C [Fd-3m], Li on C's site, neutral, 3 unpaired electrons; r²SCAN; Li off-centering distance d$_{off}$ 0.10 Å
wurtzite AlN [P63mc], Li on Al's site, charge -2; r²SCAN; Li off-centering distance d$_{off}$ 0.01 Å
ZnInGaO$_4$ [R3m], Li-for-Ga substitution (LiGa), ordered model, charge -2; r²SCAN; Li off-centering distance d$_{off}$ 0.02 Å
AlAs, Li-for-Al substitution (LiAl), charge -2; r²SCAN; Li off-centering distance d$_{off}$ 0.01 Å